DFT results

CHCHCHCHC(a) → CHCHCHC(a) + CH(a) on the rhodium (111) surface by rev-vdW-DF2 -> C–C distance at the transition state (breaking bond) 1.96 Å, imaginary frequency of the transition state (magnitude, rigid slab) 360 cm^-1, net QTAIM charge on the adsorbate in the transition state -0.59 e, zero-point vibrational energy correction to the forward reaction barrier -0.08 eV
the reaction CCHC(C)CO* → CCHCC* + CO* on Ru(10-11) by rev-vdW-DF2 -> C–C distance at the transition state (breaking bond) 2.12 Å, imaginary frequency of the transition state (magnitude, rigid slab) 420 cm^-1, net QTAIM charge on the adsorbate in the transition state -1.40 e, zero-point vibrational energy correction to the forward reaction barrier -0.07 eV
CCHCHCC(C)O(a) → CCHCHC(a) + CCO(a) on the iridium (111) surface by rev-vdW-DF2 -> C–C distance at the transition state (breaking bond) 1.98 Å, imaginary frequency of the transition state (magnitude, rigid slab) 480 cm^-1, net QTAIM charge on the adsorbate in the transition state -1.00 e, zero-point vibrational energy correction to the forward reaction barrier -0.08 eV
the reaction cyclo[C(CH2CH3)(O)CHCHCHCH]* → CH3CH2C(O)CHCHCHCH* on Mo(110) by rev-vdW-DF2 -> C–C distance at the transition state (breaking bond) 1.99 Å, imaginary frequency of the transition state (magnitude, rigid slab) 325 cm^-1, net QTAIM charge on the adsorbate in the transition state -1.81 e, zero-point vibrational energy correction to the forward reaction barrier -0.09 eV